| Compound | Symmetry | System | Theory | Surface energy [J m⁻²] |
|---|---|---|---|---|
| scheelite hafnium germanate (105) | - | - | r²SCAN+rVV10 | 1.80 |
| TiV$_{4}$W (311) | F$\bar{4}$3m | - | r²SCAN | 2.65 |
| Tb$_{5}$SnTe$_{5}$ (20$\bar{1}$) | C2/m | - | r²SCAN+rVV10 | 0.65 |
| thallium arsenic selenide (Tl$_{3}$AsSe$_{3}$) | R3m | (11$\bar{2}$3) face | r²SCAN+rVV10 | 0.30 |
| TaNbO$_{2}$N$_{2}$ (100) | C2/m | - | r²SCAN | 0.99 |
| scheelite-type yttrium vanadate (114) | - | - | r²SCAN+rVV10 | 1.21 |
| Ti$_{3}$SnO$_{8}$ (010) | Cmmm | - | r²SCAN+rVV10 | 0.95 |
| Sc6In2O | Fm-3m | (100) surface | r²SCAN | 1.26 |